Relaxed structures from a DFT study of interstitial O near the interface of amorphous Hf0.5Zr0.5O2 on amorphous SiO2

They can include metastable forms and reference structures, such as a clean host or a free molecule. Learned potentials proposed many of the starting structures, and made any amorphous part.

A periodic cell (Hf20O151Si35Zr20, charge +2), relaxed in r2SCAN:
226
Lattice="11 0 0 0 11 0 0 0 24.4819" pbc="T T T"
O 7.044 3.736 0.073
Hf 8.012 7.387 0.1
Si 7.992 2.414 0.175
Zr 3.283 10.748 0.253
O 0.772 8.677 0.455
O 1.195 3.318 0.596
O 7.039 1.294 0.942
Hf 4.311 7.588 0.926
O 9.3 2.849 1.085
Zr 10.604 4.694 1.148
O 6.222 8.014 1.211
Hf 10.768 10.272 1.227
O 1.56 0.253 1.319
O 9.058 8.774 1.349
O 8.695 5.941 1.532
Zr 7.269 10.126 1.456
O 3.969 0.875 1.919
O 3.392 9.261 1.934
O 9.092 0.197 1.988
Zr 2.224 2.105 2.082
O 0.63 5.918 2.357
O 4.147 3.361 2.548
O 3.417 6.709 2.523
Hf 5.657 1.96 2.726
O 0.222 9.103 2.947
O 0.232 1.638 2.976
O 7.37 3.036 2.982
O 5.859 10.817 2.952
Hf 9.247 1.964 3.07
O 9.796 4.17 3.241
Hf 7.875 5.011 3.201
Hf 1.663 7.661 3.314
O 7.546 9.108 3.257
Zr 9.352 8.242 3.37
O 1.566 3.508 3.569
Zr 3.723 10.464 3.555
Zr 3.97 5.068 3.699
O 5.948 5.499 3.653
O 2.524 1.006 3.976
O 8.185 0.653 4.34
Zr 0.311 5.063 4.414
O 8.356 6.644 4.373
O 10.937 7.171 4.505
O 2.742 8.779 4.594
O 5.329 1.719 4.66
O 2.181 5.99 4.677
Zr 6.722 10.053 4.853
Hf 1.113 1.98 5.042
O 9.999 2.365 5.194
O 9.22 9.152 5.26
O 4.735 10.165 5.265
O 3.862 3.892 5.399
O 7.63 4.38 5.42
O 6.189 8.14 5.511
O 4.469 6.299 5.645
O 0.278 0.142 5.683
Zr 6.533 6.16 5.741
O 1.279 3.901 5.899
Zr 9.205 0.391 5.998
O 10.181 5.328 6.144
Hf 4.183 8.375 6.206
Zr 9.772 7.409 6.329
Hf 4.472 2.206 6.396
Zr 9.036 3.653 6.648
O 2.428 1.616 6.661
Hf 2.804 5.208 6.667
O 7.325 10.7 6.693
O 8.035 6.619 7.121
O 0.555 8.067 7.159
Zr 0.979 10.079 7.212
O 8.504 1.793 7.258
O 2.877 9.772 7.396
O 4.909 0.589 7.625
O 5.971 2.905 7.618
O 3.205 7.047 7.552
O 9.714 10.05 7.8
O 9.061 8.84 7.88
O 0.048 3.13 7.96
O 3.446 3.671 7.997
O 5.131 8.744 7.97
O 1.295 5.525 8.083
O 5.812 5.746 8.183
Zr 6.81 0.992 8.293
O 0.642 0.523 8.578
Zr 1.845 2.252 8.562
O 8.783 4.197 8.605
Hf 1.69 7.42 8.88
Hf 7.789 6.019 9.058
Hf 4.113 10.327 9.062
Hf 5.12 4.011 9.317
Zr 10.836 4.648 9.308
O 9.793 6.481 9.336
Hf 4.916 7.351 9.413
O 3.24 1.194 9.579
O 0.452 8.963 9.645
O 3.2 8.513 9.714
O 6.138 10.448 9.661
O 8.485 1.131 9.752
O 6.944 7.593 9.884
Zr 10.135 10.834 9.924
O 3.798 5.78 10.004
O 5.962 2.196 10.098
O 1.389 3.526 10.342
O 6.865 4.629 10.303
O 1.101 6.263 10.56
Hf 7.97 2.925 10.682
O 9.096 9.282 10.819
O 9.855 3.66 10.976
Zr 10.428 7.664 11.01
O 3.987 3.618 11.06
Zr 7.071 9.349 11.124
O 10.976 0.858 11.264
O 3.949 10.568 11.338
O 5.115 8.291 11.358
Hf 4.186 1.654 11.485
Hf 2.617 5.064 11.54
Hf 0.301 2.648 12.012
O 8.985 6.615 11.996
O 7.36 10.925 12.242
Si 4.202 9.278 12.289
O 2.39 1.9 12.438
O 7.835 2.459 12.545
O 0.398 7.857 12.678
O 5.419 1.566 12.984
O 1.044 4.353 13.058
O 3.508 5.896 13.08
O 7.288 8.192 13.095
O 2.946 8.687 13.103
Si 6.988 1.205 13.156
Si 8.416 7.031 13.434
O 5.262 9.721 13.465
Si 1.868 1.425 13.946
O 0.337 1.91 13.866
O 2 10.853 14.069
Si 0.093 7.602 14.243
O 9.674 4.163 14.346
O 7.722 5.841 14.265
Si 6.182 8.654 14.259
O 9.487 7.779 14.4
Si 0.266 4.568 14.535
Si 4.336 6.026 14.464
O 5.366 7.299 14.504
Si 2.337 9.351 14.472
O 7.404 0.912 14.682
O 5.081 4.597 14.683
O 0.477 6.143 14.769
O 2.812 2.167 14.995
O 0.997 8.663 15.038
Si 8.421 4.738 15.239
O 7.05 9.379 15.41
O 3.438 9.313 15.649
O 7.237 3.782 15.827
O 3.47 6.277 15.827
O 0.731 3.872 15.908
Si 7.657 10.855 15.861
Si 5.62 3.898 16.055
O 9.21 10.929 16.335
O 4.962 2.445 16.369
Si 3.411 2 16.49
O 9.147 5.425 16.504
O 3.105 0.51 17.002
O 0.317 1.441 16.951
Si 3.374 9.938 17.143
O 6.834 0.276 17.176
Si 0.912 2.951 17.222
O 5.088 4.826 17.295
Si 4.199 6.196 17.284
Si 10.012 0.668 17.548
O 2.515 2.927 17.474
O 5.299 7.362 17.536
O 4.77 9.834 17.87
O 2.361 9.068 18.047
Si 8.921 5.716 18.07
O 9.161 1.817 18.346
O 7.581 6.525 18.278
Si 6.182 10.371 18.323
O 3.093 6.472 18.434
O 0.173 3.487 18.567
O 10.161 6.587 18.6
Si 6.432 7.523 18.687
O 7.03 9.03 18.66
O 10.363 10.57 18.689
O 8.722 4.346 18.891
Si 2.586 7.869 19.126
Si 9.705 3.111 19.171
O 5.989 0.265 19.632
O 1.202 7.583 19.837
Si 10.655 7.24 19.979
O 5.889 7.123 20.167
Si 9.901 10.218 20.203
O 3.62 8.37 20.288
O 9.879 8.613 20.362
O 8.437 10.787 20.573
Si 7.03 0.536 20.813
O 9.699 2.873 20.791
O 7.216 2.124 20.918
O 10.441 6.17 21.19
Si 4.709 7.568 21.183
O 10.953 10.924 21.23
Si 8.379 2.877 21.737
O 3.936 6.304 21.84
O 7.834 4.349 22.114
O 6.337 0.019 22.173
O 5.382 8.536 22.328
O 1.052 7.506 22.65
Si 0.447 0.348 22.693
O 1.01 1.885 22.73
Si 10.662 6.607 22.732
O 5.207 4.233 22.772
O 2.6 4.127 22.916
Si 3.886 5.154 22.992
O 1.745 10.29 23.043
Si 6.104 9.755 23.108
O 8.557 2.08 23.164
Si 6.696 4.648 23.234
O 9.435 7.481 23.259
O 6.774 6.188 23.636
Si 1.611 8.668 23.582
Si 1.961 2.834 23.655
O 10.786 5.382 23.808
O 10.433 0.024 23.884
O 7.479 9.351 23.886
O 3.189 8.606 23.977
O 3.06 1.827 24.319
O 3.944 5.91 24.421
O 5.248 10.28 24.415

A periodic cell (Hf20O151Si35Zr20, net moment 2 μB), relaxed in r2SCAN:
226
Lattice="11 0 0 0 11 0 0 0 24.4819" pbc="T T T"
O 7.091 3.666 0.111
Hf 8.073 7.355 0.125
Si 8.057 2.334 0.184
Zr 3.292 10.711 0.237
O 0.782 8.618 0.473
O 1.238 3.267 0.556
O 7.082 1.181 0.859
Hf 4.355 7.562 0.932
O 9.387 2.757 1.049
Zr 10.643 4.655 1.131
O 1.582 0.207 1.342
O 8.789 5.757 1.269
O 6.277 7.994 1.263
Hf 10.807 10.219 1.288
O 9.068 8.683 1.453
Zr 7.34 10.081 1.515
O 3.982 0.833 1.868
O 3.443 9.222 1.898
O 9.147 0.156 2.04
Zr 2.251 2.114 2.088
O 4.199 3.277 2.444
O 0.593 5.958 2.378
O 3.404 6.671 2.485
Hf 5.699 1.891 2.637
O 7.428 2.89 2.807
Hf 7.815 4.889 2.917
O 5.882 10.796 2.915
O 0.308 1.667 3.047
O 0.271 9.059 3.004
Hf 9.343 1.938 3.141
O 9.832 4.151 3.148
Hf 1.671 7.572 3.293
O 1.775 3.656 3.441
O 5.875 5.414 3.4
O 7.654 9.243 3.408
Zr 3.722 10.455 3.511
Zr 3.862 4.939 3.619
Zr 9.4 8.284 3.569
O 2.645 1.083 3.997
O 8.26 6.63 3.971
O 8.301 0.643 4.444
Zr 0.283 5.023 4.437
O 2.799 8.746 4.522
O 5.5 1.699 4.622
O 2.182 6.007 4.67
O 10.944 7.111 4.651
O 7.707 4.352 4.917
Zr 6.732 10.207 4.913
Hf 1.175 2.098 5.025
O 10.021 2.477 5.229
O 4.723 10.226 5.213
O 3.904 3.885 5.379
Zr 6.619 6.224 5.375
O 6.157 8.235 5.401
O 9.378 9.02 5.528
O 0.362 0.258 5.608
O 4.548 6.284 5.592
O 1.272 3.962 5.896
Hf 4.182 8.352 6.07
Zr 9.323 0.468 6.174
O 10.044 5.312 6.189
Hf 4.506 2.166 6.279
Zr 8.723 3.761 6.541
O 2.489 1.671 6.644
Hf 2.814 5.243 6.647
Zr 10 7.346 6.587
O 7.443 10.632 6.802
O 7.947 7.048 6.971
O 7.104 5.103 7.094
Zr 1.153 10.23 7.126
O 8.388 1.895 7.23
O 3.057 9.772 7.155
O 0.663 8.244 7.324
O 4.939 0.571 7.53
O 5.924 2.845 7.615
O 3.221 7.101 7.554
O 10.206 10.613 7.884
O 3.417 3.802 8.024
O 1.23 5.636 8.003
O 5.07 8.773 7.982
O 0.155 2.909 8.2
Zr 6.817 0.947 8.324
Zr 1.978 2.324 8.628
O 8.859 4.182 8.628
O 1.718 0.25 8.808
O 5.398 5.747 8.756
Hf 7.602 5.948 8.916
O 9.653 6.606 9.026
Hf 1.723 7.404 9.049
Hf 3.873 10.599 8.97
Zr 10.814 4.636 9.207
Hf 5.131 3.813 9.334
O 3.701 1.661 9.634
Hf 4.798 7.468 9.575
O 3.158 8.799 9.6
O 6.006 10.451 9.639
O 8.507 1.019 9.72
O 6.869 7.632 9.831
O 0.416 8.861 9.871
Zr 10.237 10.694 9.88
O 6.132 2.165 10.185
O 6.949 4.53 10.246
O 3.213 6.361 10.252
O 1.476 3.605 10.411
O 0.756 6.134 10.529
Hf 8.111 2.88 10.581
O 9.019 9.285 10.753
Zr 10.23 7.532 10.935
O 0.095 1.006 11.001
O 9.911 3.774 10.972
Zr 7.01 9.402 11.046
O 4.063 3.886 11.131
O 5.027 8.451 11.439
O 3.884 10.792 11.428
Hf 4.252 1.846 11.619
Hf 2.481 5.154 11.631
Hf 0.304 2.7 11.947
O 8.733 6.596 11.942
Si 4.119 9.47 12.337
O 7.247 10.902 12.272
O 2.423 2.044 12.504
O 8.074 2.371 12.471
O 0.283 7.67 12.602
O 2.821 8.814 13.046
Si 7.101 1.256 13.139
O 5.568 1.775 13.057
O 0.948 4.419 13.109
O 7.132 8.229 13.089
O 3.377 5.962 13.221
Si 8.237 7.042 13.392
O 5.113 9.829 13.6
O 0.284 1.949 13.816
Si 1.821 1.523 13.959
O 1.961 10.955 14.1
Si 10.963 7.586 14.168
O 7.585 5.858 14.27
O 9.356 7.775 14.312
Si 6.083 8.731 14.281
O 9.582 4.213 14.395
Si 2.187 9.417 14.426
Si 0.173 4.618 14.568
Si 4.249 6.094 14.561
O 5.27 7.381 14.593
O 7.526 0.947 14.669
O 5.008 4.664 14.769
O 0.366 6.193 14.856
O 0.8 8.755 14.889
O 2.742 2.243 15.048
Si 8.324 4.796 15.256
O 7.027 9.43 15.4
O 3.219 9.288 15.656
Si 7.701 10.874 15.843
O 7.175 3.813 15.87
O 0.652 3.899 15.934
O 3.424 6.312 15.959
Si 5.561 3.927 16.108
O 9.256 10.884 16.335
O 4.915 2.463 16.404
Si 3.361 2.029 16.524
O 9.034 5.532 16.503
O 3.053 0.534 17.02
O 0.311 1.453 16.957
Si 3.345 9.96 17.114
O 6.924 0.326 17.181
Si 0.873 2.974 17.235
O 5.051 4.821 17.385
Si 4.186 6.207 17.39
Si 10.017 0.659 17.548
O 2.474 2.962 17.511
O 5.308 7.352 17.62
O 4.84 9.879 17.614
Si 8.919 5.744 18.088
O 2.444 9.122 18.153
O 9.141 1.81 18.318
Si 6.177 10.41 18.261
O 7.643 6.605 18.422
O 0.138 3.487 18.588
O 3.098 6.495 18.557
O 10.224 6.54 18.59
O 6.988 9.074 18.688
O 10.382 10.584 18.708
O 8.689 4.342 18.847
Si 6.437 7.554 18.757
Si 9.661 3.105 19.155
Si 2.607 7.91 19.22
O 5.922 0.282 19.583
O 1.181 7.677 19.866
Si 10.653 7.242 19.973
O 5.9 7.138 20.228
Si 9.863 10.199 20.199
O 9.807 8.588 20.309
O 3.633 8.382 20.4
O 8.393 10.793 20.503
Si 6.973 0.507 20.779
O 9.639 2.855 20.767
O 7.157 2.093 20.935
O 10.459 6.159 21.17
Si 4.723 7.536 21.261
O 10.886 10.862 21.273
Si 8.34 2.841 21.741
O 3.957 6.238 21.847
O 7.817 4.315 22.14
O 6.31 10.919 22.12
O 5.421 8.446 22.425
O 1.068 7.481 22.637
Si 0.421 0.291 22.727
O 0.984 1.83 22.714
Si 10.695 6.558 22.727
O 5.225 4.183 22.837
O 2.622 4.062 22.881
Si 3.894 5.099 23.016
O 1.726 10.239 23.043
O 8.566 2.029 23.14
Si 6.141 9.71 23.146
O 9.461 7.43 23.247
Si 6.713 4.61 23.3
Si 1.974 2.768 23.621
Si 1.619 8.621 23.599
O 6.773 6.147 23.706
O 10.88 5.323 23.757
O 7.529 9.338 23.906
O 10.432 10.969 23.936
O 3.198 8.556 23.967
O 3.084 1.747 24.224
O 3.93 5.875 24.428
O 5.254 10.233 24.411

A periodic cell (Hf20O151Si35Zr20), relaxed in r2SCAN:
226
Lattice="11 0 0 0 11 0 0 0 24.4819" pbc="T T T"
O 7.075 3.702 0.09
Hf 8.045 7.367 0.093
Si 8.021 2.363 0.182
Zr 3.271 10.727 0.275
O 0.75 8.639 0.442
O 1.205 3.276 0.561
O 7.048 1.227 0.886
Hf 4.32 7.578 0.953
O 9.34 2.782 1.065
Zr 10.631 4.685 1.139
O 6.245 7.985 1.234
Hf 10.776 10.234 1.248
O 1.537 0.237 1.309
O 8.755 5.811 1.315
O 9.05 8.719 1.39
Zr 7.295 10.108 1.482
O 3.954 0.837 1.904
O 3.4 9.239 1.944
O 9.115 0.168 2.012
Zr 2.222 2.115 2.094
O 4.175 3.295 2.437
O 0.604 5.959 2.36
O 3.383 6.695 2.513
Hf 5.663 1.915 2.702
O 7.39 2.94 2.893
O 5.855 10.81 2.943
Hf 7.82 4.939 2.979
O 0.249 9.082 2.974
O 0.268 1.678 3.063
Hf 9.306 1.94 3.116
O 9.81 4.169 3.163
Hf 1.667 7.626 3.338
O 7.599 9.209 3.321
O 1.76 3.654 3.442
O 5.86 5.412 3.462
Zr 9.365 8.279 3.468
Zr 3.83 4.947 3.607
Zr 3.704 10.461 3.578
O 2.561 1.042 3.974
O 8.224 6.676 4.035
O 8.245 0.634 4.411
Zr 0.302 5.019 4.419
O 10.89 7.118 4.579
O 2.746 8.782 4.598
O 5.365 1.721 4.66
O 2.156 6.021 4.691
Zr 6.724 10.142 4.877
Hf 1.175 2.071 5.048
O 7.746 4.487 5.028
O 9.995 2.443 5.229
O 3.869 3.91 5.35
O 4.729 10.198 5.273
Zr 6.537 6.211 5.435
O 6.187 8.19 5.425
O 9.273 9.026 5.417
O 4.506 6.312 5.625
O 0.358 0.249 5.702
O 1.28 3.932 5.894
Zr 9.29 0.404 6.12
O 10.113 5.287 6.155
Hf 4.199 8.387 6.21
Hf 4.609 2.338 6.415
Zr 9.85 7.301 6.445
Zr 8.781 3.677 6.531
O 2.573 1.734 6.637
Hf 2.804 5.211 6.638
O 6.491 3.584 6.706
O 7.381 10.602 6.764
O 7.938 6.593 7.01
O 8.431 1.809 7.246
O 0.561 8.048 7.245
Zr 0.961 10.097 7.205
O 2.912 9.805 7.338
O 3.201 7.058 7.546
O 4.987 0.684 7.62
O 9.914 10.341 7.805
O 6.116 2.953 7.992
O 3.585 3.756 8.007
O 5.14 8.788 7.964
O 0.072 2.961 8.142
O 1.312 5.496 8.086
Zr 6.903 0.811 8.334
O 5.713 5.794 8.403
Zr 1.925 2.277 8.547
O 8.75 4.225 8.539
O 1.079 0.399 8.724
Hf 1.712 7.391 8.921
Hf 7.725 6.015 8.992
Hf 4.036 10.415 9.011
Zr 10.804 4.598 9.225
O 9.758 6.559 9.15
Hf 4.909 7.438 9.434
O 3.401 1.339 9.619
Hf 5.041 4.155 9.556
O 3.18 8.598 9.7
O 0.444 8.905 9.72
O 6.089 10.427 9.697
O 8.446 1.097 9.776
Zr 10.22 10.756 9.799
O 6.964 7.645 9.86
O 3.702 5.895 10.109
O 5.905 2.272 10.262
O 1.419 3.579 10.376
O 6.901 4.67 10.367
O 1.005 6.244 10.55
Hf 7.947 2.911 10.663
O 9.087 9.293 10.765
O 9.83 3.704 10.943
Zr 10.366 7.618 10.958
Zr 7.083 9.354 11.131
O 10.936 0.921 11.158
O 3.955 3.726 11.272
O 5.101 8.325 11.396
O 3.936 10.625 11.364
Hf 4.211 1.704 11.538
Hf 2.512 5.128 11.623
Hf 0.281 2.655 11.933
O 8.879 6.616 11.945
Si 4.173 9.327 12.295
O 7.327 10.896 12.305
O 2.353 1.883 12.443
O 7.863 2.437 12.537
O 0.344 7.746 12.652
O 5.432 1.582 13.067
O 0.995 4.377 13.072
O 7.221 8.188 13.105
O 2.872 8.755 13.06
Si 7.001 1.213 13.18
O 3.411 5.977 13.177
Si 8.34 7.008 13.396
O 5.19 9.733 13.526
O 0.277 1.976 13.836
Si 1.788 1.44 13.926
O 1.827 10.864 14.101
O 7.653 5.814 14.23
Si 0.031 7.543 14.214
Si 6.14 8.673 14.28
O 9.612 4.148 14.369
O 9.424 7.736 14.364
Si 2.233 9.366 14.434
Si 0.208 4.534 14.539
Si 4.278 6.065 14.527
O 5.335 7.32 14.585
O 7.447 0.937 14.71
O 5.014 4.623 14.721
O 0.403 6.109 14.815
O 2.754 2.134 15
O 0.922 8.625 14.997
Si 8.358 4.742 15.23
O 7.043 9.398 15.412
O 3.334 9.326 15.611
O 7.184 3.784 15.834
O 0.675 3.85 15.923
O 3.44 6.293 15.913
Si 7.691 10.854 15.861
Si 5.569 3.892 16.064
O 9.255 10.89 16.315
O 4.926 2.426 16.354
Si 3.375 1.981 16.481
O 9.065 5.466 16.489
O 3.077 0.505 17.038
O 0.33 1.413 16.966
Si 3.375 9.933 17.104
O 6.936 0.273 17.221
Si 0.897 2.934 17.228
O 5.053 4.789 17.335
Si 4.179 6.168 17.356
Si 10.021 0.637 17.544
O 2.502 2.93 17.468
O 5.281 7.322 17.626
O 4.841 9.839 17.676
Si 8.915 5.71 18.069
O 2.433 9.054 18.072
O 9.162 1.793 18.324
Si 6.189 10.358 18.301
O 7.601 6.531 18.363
O 3.071 6.432 18.51
O 0.169 3.456 18.585
O 10.187 6.549 18.582
O 6.997 9.014 18.71
O 10.356 10.546 18.696
Si 6.425 7.499 18.754
O 8.718 4.319 18.855
Si 9.691 3.084 19.161
Si 2.599 7.861 19.162
O 5.931 0.236 19.615
O 1.18 7.647 19.829
Si 10.649 7.23 19.965
O 5.899 7.085 20.232
Si 9.866 10.188 20.203
O 3.636 8.347 20.325
O 9.823 8.58 20.333
O 8.396 10.768 20.537
Si 6.983 0.502 20.799
O 9.66 2.843 20.775
O 7.179 2.09 20.909
O 10.464 6.15 21.166
Si 4.709 7.532 21.235
O 10.907 10.879 21.243
Si 8.346 2.841 21.733
O 3.929 6.263 21.863
O 7.811 4.315 22.111
O 6.304 10.97 22.155
O 5.383 8.495 22.371
O 1.064 7.494 22.623
Si 0.428 0.306 22.704
O 0.994 1.844 22.707
Si 10.689 6.573 22.719
O 5.211 4.202 22.813
O 2.61 4.082 22.903
Si 3.884 5.117 23.025
O 1.729 10.254 23.03
O 8.544 2.042 23.146
Si 6.106 9.728 23.136
O 9.449 7.443 23.229
Si 6.703 4.625 23.264
Si 1.963 2.783 23.635
O 6.771 6.168 23.641
Si 1.608 8.641 23.586
O 10.859 5.347 23.766
O 7.495 9.341 23.884
O 10.416 10.986 23.894
O 3.181 8.573 23.989
O 3.073 1.769 24.254
O 3.937 5.887 24.443
O 5.24 10.239 24.426

A periodic cell (Hf20O151Si35Zr20, charge -1, net moment 1 μB), relaxed in r2SCAN:
226
Lattice="11 0 0 0 11 0 0 0 24.4819" pbc="T T T"
O 7.119 3.674 0.108
Hf 8.069 7.352 0.092
Si 8.069 2.321 0.176
Zr 3.297 10.676 0.278
O 0.776 8.609 0.446
O 1.252 3.255 0.558
O 7.086 1.161 0.8
O 9.395 2.743 1.043
Hf 4.349 7.539 0.955
Zr 10.656 4.649 1.129
O 8.778 5.749 1.23
O 6.273 7.965 1.233
O 1.561 0.193 1.312
Hf 10.792 10.199 1.268
O 9.081 8.676 1.395
Zr 7.34 10.089 1.496
O 3.99 0.778 1.897
O 3.475 9.218 1.931
O 9.137 0.146 2.022
Zr 2.255 2.067 2.091
O 4.146 3.235 2.39
O 0.568 5.942 2.368
O 3.365 6.662 2.485
Hf 5.675 1.871 2.66
O 7.428 2.825 2.779
Hf 7.783 4.834 2.836
O 5.961 10.814 2.941
O 0.308 1.678 3.04
O 0.254 9.054 2.975
Hf 9.346 1.924 3.148
O 9.793 4.144 3.13
O 5.812 5.336 3.283
O 7.645 9.145 3.334
O 1.789 3.651 3.434
Hf 1.692 7.617 3.354
Zr 9.397 8.191 3.485
Zr 3.754 4.886 3.563
Zr 3.786 10.427 3.59
O 8.22 6.543 3.903
O 2.623 1.031 3.995
Zr 0.227 5.038 4.438
O 8.36 0.604 4.455
O 5.375 1.742 4.611
O 10.943 7.128 4.599
O 2.804 8.786 4.55
O 2.134 5.997 4.659
O 7.566 4.27 4.875
Hf 1.179 2.123 5.013
Zr 6.92 10.053 4.967
O 10.011 2.547 5.219
Zr 6.497 6.133 5.221
O 4.914 10.087 5.196
O 3.895 3.945 5.36
O 9.262 8.965 5.418
O 4.491 6.345 5.532
O 0.349 0.312 5.593
O 6.388 8.107 5.591
O 1.235 3.986 5.889
Zr 9.341 0.617 6.221
O 9.987 5.396 6.162
Hf 4.509 2.25 6.325
Hf 4.319 8.358 6.254
Zr 8.61 3.898 6.531
O 2.492 1.703 6.629
Hf 2.771 5.278 6.634
Zr 10.036 7.459 6.581
O 7.524 10.694 6.835
O 7.345 5.563 6.965
O 3.089 9.834 7.095
Zr 1.192 10.286 7.09
O 8.364 2.016 7.233
O 0.701 8.288 7.279
O 4.974 0.612 7.483
O 3.178 7.091 7.548
O 5.959 2.947 7.606
O 8.468 7.801 7.83
O 10.233 10.659 7.852
O 3.425 3.816 7.991
O 1.184 5.64 8.01
O 5.168 8.761 8.017
O 0.155 2.897 8.224
Zr 6.817 0.997 8.321
Zr 1.993 2.318 8.629
O 8.813 4.22 8.637
O 5.45 5.78 8.667
O 1.734 0.257 8.781
Hf 7.607 6.027 8.922
Hf 3.923 10.542 8.912
Hf 1.722 7.412 9.058
Zr 10.806 4.621 9.222
O 9.689 6.545 9.171
Hf 5.147 3.886 9.33
Hf 4.806 7.507 9.525
O 3.716 1.637 9.599
O 3.11 8.813 9.611
O 8.508 1.057 9.71
O 6.006 10.526 9.667
O 0.381 8.863 9.846
Zr 10.208 10.692 9.851
O 6.83 7.567 10.019
O 6.128 2.214 10.166
O 3.229 6.336 10.199
O 6.934 4.583 10.271
O 1.482 3.602 10.406
Hf 8.091 2.926 10.579
O 0.777 6.15 10.574
O 9.008 9.296 10.772
O 0.098 0.981 10.985
O 9.917 3.76 10.978
Zr 10.245 7.567 10.99
Zr 6.987 9.418 11.034
O 4.053 3.889 11.111
O 4.994 8.499 11.427
O 3.841 10.818 11.459
Hf 4.255 1.844 11.576
Hf 2.481 5.165 11.601
Hf 0.315 2.675 11.927
O 8.806 6.592 12.044
Si 4.098 9.496 12.343
O 7.259 10.896 12.302
O 2.426 2.042 12.498
O 8.055 2.386 12.467
O 0.295 7.775 12.65
O 5.556 1.779 13.033
Si 7.089 1.264 13.131
O 0.94 4.415 13.089
O 7.136 8.238 13.109
O 2.822 8.819 13.08
O 3.373 5.976 13.199
Si 8.257 7.081 13.453
O 5.103 9.848 13.605
O 0.286 1.946 13.806
Si 1.824 1.523 13.948
O 1.939 10.956 14.13
Si 10.966 7.623 14.207
Si 6.072 8.748 14.275
O 9.564 4.208 14.374
O 7.598 5.911 14.351
O 9.364 7.837 14.379
Si 0.157 4.619 14.533
Si 4.24 6.109 14.536
Si 2.198 9.423 14.458
O 5.257 7.397 14.591
O 7.495 0.981 14.679
O 5.004 4.681 14.755
O 0.34 6.193 14.831
O 2.739 2.244 15.045
O 0.838 8.741 14.973
Si 8.332 4.79 15.267
O 7.002 9.451 15.411
O 3.253 9.322 15.675
Si 7.678 10.897 15.838
O 7.164 3.824 15.876
O 0.645 3.904 15.901
O 3.4 6.32 15.93
Si 5.55 3.948 16.097
O 9.236 10.909 16.33
O 4.901 2.487 16.41
Si 3.348 2.048 16.523
O 9.09 5.451 16.529
O 3.044 0.559 17.045
O 0.296 1.471 16.958
Si 3.341 9.986 17.136
O 6.912 0.338 17.19
Si 0.855 2.998 17.211
O 5.037 4.85 17.369
Si 4.154 6.224 17.363
Si 9.998 0.679 17.543
O 2.454 2.987 17.5
O 5.252 7.389 17.611
O 4.82 9.908 17.678
Si 8.898 5.74 18.091
O 2.425 9.136 18.155
O 9.128 1.836 18.315
O 7.587 6.592 18.308
Si 6.182 10.421 18.278
O 3.057 6.492 18.526
O 0.113 3.528 18.556
O 10.172 6.577 18.6
Si 6.413 7.555 18.722
O 6.985 9.07 18.682
O 10.36 10.599 18.701
O 8.667 4.367 18.905
Si 9.653 3.127 19.155
Si 2.591 7.908 19.204
O 5.943 0.291 19.601
O 1.166 7.683 19.852
Si 10.639 7.254 19.98
O 5.903 7.118 20.198
Si 9.873 10.215 20.203
O 9.806 8.605 20.326
O 3.628 8.353 20.381
O 8.407 10.805 20.527
Si 6.988 0.522 20.798
O 9.667 2.853 20.762
O 7.18 2.109 20.932
O 10.464 6.156 21.162
Si 4.73 7.521 21.241
O 10.922 10.874 21.251
Si 8.369 2.846 21.738
O 3.981 6.221 21.847
O 7.845 4.32 22.133
O 6.313 10.944 22.133
O 5.42 8.464 22.377
O 1.09 7.462 22.622
Si 0.45 0.277 22.718
O 1.023 1.813 22.714
Si 10.712 6.545 22.723
O 5.25 4.162 22.826
O 2.652 4.037 22.885
Si 3.92 5.079 23.018
O 1.749 10.216 23.026
O 8.592 2.034 23.13
Si 6.137 9.711 23.133
O 9.476 7.421 23.229
Si 6.733 4.605 23.288
Si 2.001 2.749 23.638
Si 1.631 8.606 23.589
O 10.896 5.308 23.744
O 6.772 6.149 23.659
O 7.525 9.325 23.875
O 10.438 10.952 23.903
O 3.204 8.53 23.987
O 3.103 1.726 24.255
O 3.954 5.851 24.431
O 5.256 10.218 24.403
